{"formula": "GeSSe", "sg": "P3m1", "xc": "r²SCAN+rVV10", "elastic constant C33 [GPa]": 31.14, "elastic constant C44 [GPa]": 9.50}
{"formula": "VB₂", "sg": "P6₃/mmc", "lab value": "VB2 (P6/mmm): Debye temperature = 693 K (calorimetric, low-temperature heat capacity)", "xc": "r²SCAN+rVV10", "elastic constant C33 [GPa]": 627.4, "elastic constant C44 [GPa]": 252.8, "Poisson's ratio (Hill average)": 0.158, "longitudinal speed of sound in a polycrystal [km/s]": 11.15, "transverse speed of sound in a polycrystal [km/s]": 7.102, "elastic Debye temperature [K]": 1150}
{"formula": "MgZn₅STe₅", "sg": "P3m1", "case": "in the unit cell of CdZn₅STe₅", "xc": "r2SCAN", "elastic constant C33 [GPa]": 98.35, "elastic constant C44 [GPa]": 17.51, "Poisson's ratio (Hill average)": 0.303, "longitudinal speed of sound in a polycrystal [km/s]": 3.892, "transverse speed of sound in a polycrystal [km/s]": 2.067, "elastic Debye temperature [K]": 226.3}
{"formula": "RbO₃Cl", "sg": "R3m", "xc": "PBEsol", "elastic constant C33 [GPa]": 11.63, "elastic constant C44 [GPa]": 10.71, "Poisson's ratio (Hill average)": 0.251, "longitudinal speed of sound in a polycrystal [km/s]": 2.852, "transverse speed of sound in a polycrystal [km/s]": 1.645, "elastic Debye temperature [K]": 209.2}
{"formula": "Na₂Li₂SSe", "sg": "R3m", "xc": "PBE", "elastic constant C33 [GPa]": 44.33, "elastic constant C44 [GPa]": 16.58}
{"formula": "Li₃Pd", "sg": "I4/mmm", "xc": "PBEsol", "elastic constant C33 [GPa]": 39.52, "elastic constant C44 [GPa]": 32.17, "Poisson's ratio (Hill average)": 0.374, "longitudinal speed of sound in a polycrystal [km/s]": 3.793, "transverse speed of sound in a polycrystal [km/s]": 1.700, "elastic Debye temperature [K]": 235.8}
{"formula": "ordered In₀.₅Al₀.₅Sb", "sg": "P4̄m2", "xc": "PBE", "elastic constant C33 [GPa]": 64.66, "elastic constant C44 [GPa]": 30.68, "Poisson's ratio (Hill average)": 0.265, "Vickers hardness (empirical estimate) [GPa]": 3.645, "longitudinal speed of sound in a polycrystal [km/s]": 3.944, "transverse speed of sound in a polycrystal [km/s]": 2.229}
{"formula": "Al2PAs", "sg": "P3m1", "xc": "LDA", "elastic constant C33 [GPa]": 167.1, "elastic constant C44 [GPa]": 36.01, "Poisson's ratio (Hill average)": 0.269, "Vickers hardness (empirical estimate) [GPa]": 6.697, "longitudinal speed of sound in a polycrystal [km/s]": 6.683, "transverse speed of sound in a polycrystal [km/s]": 3.759}